DFT results

Task: estimate the DFT (r2SCAN) result for the (100) face of Zr₂TaRu₅B₂ (P4/mbm).
Answer: r2SCAN E_ad(CO) -2.71 eV

Q: What does DFT (r2SCAN) give for the (0001) face of HfNbGaC (P-3m1)?
A: The r2SCAN E_ad(CO) is -3.211 eV.

Q: What does DFT (r2SCAN) give for the (100) face of ullmannite-type PdSbTe?
A: The r2SCAN E_ad(CO) is -0.46 eV.

Task: estimate the DFT (r2SCAN) result for the (100) face of rock-salt TaC (Fm-3m) (slab: large).
Answer: r2SCAN E_ad(CO) -0.856 eV